First-principles data

| formula | case | functional | remark | (+2/+1) charge transition level above the a-HfO<sub>2</sub> VBM [eV] |
|---|---|---|---|---|
| a-HfO<sub>2</sub>/a-SiO<sub>2</sub> interface with a nearby oxygen vacancy | 2.0 Å into the a-HfO<sub>2</sub> from interface 1 | TASK | one site in one model; a metastable level in HSE06; the defect moves or rebonds away from this site; a nearby site is lower; a lower state of another sort isn't counted; a lower structure may be missing; the same calculation in HSE06 missed its lab check | 3.88 |